Simulation summary

r²SCAN+rVV10 run on triclinic CoBi7Sb24Se48 (space group No. 1) finished: formation energy = -0.3 eV per atom
DFT (r2SCAN) run on SmAgO2 (space group R-3m) finished: formation energy = -2.4 eV per atom
r²SCAN+rVV10 run on tetragonal MnZn7Cd16Mg8Se32 (space group No. 82) finished: formation energy = -0.9 eV per atom
r²SCAN+rVV10 run on monoclinic MgCaTe2O8 (space group No. 13) finished: formation energy = -1.9 eV per atom
DFT (r2SCAN) run on FeRh3O8 (space group Immm) finished: formation energy = -1.0 eV per atom
r²SCAN+rVV10 run on Lu3Rh2Cd (space group P4/mmm) finished: formation energy = -0.8 eV per atom
DFT (r2SCAN) run on tetragonal V8Ti (space group No. 139) finished: formation energy = 0.1 eV per atom
r²SCAN+rVV10 run on rhombohedral PbTlRh3S2 (space group No. 166) finished: formation energy = -0.5 eV per atom
DFT (r2SCAN) run on Cu4Be (space group I4/mmm) finished: formation energy = 0.0 eV per atom
DFT (r2SCAN) run on tetragonal Ru3Zr2Y (space group No. 123) finished: formation energy = -0.6 eV per atom
DFT (r2SCAN) run on Cu3O2 (space group R-3m) finished: formation energy = -0.5 eV per atom
hybrid DFT (HSE06) run on monoclinic AgBiW2O8 (silver bismuth tungstate) (space group No. 12) finished: formation energy = -1.7 eV per atom
hybrid DFT (HSE06) run on sinoite (disilicon dinitride oxide) finished: formation energy = -1.7 eV per atom [measured: formation enthalpy = -887.5 kJ/mol (sinoite, 298.15 K)]
DFT (r2SCAN) run on Cu2GaAlSe2S2 (space group C2) finished: formation energy = -0.7 eV per atom
HSEsol run on Sr8Ca15ZnSb16 (space group Cm), no spin finished: formation energy = -1.1 eV per atom
DFT (r2SCAN) run on 2H-AgInO2 (space group P63/mmc) finished: formation energy = -1.2 eV per atom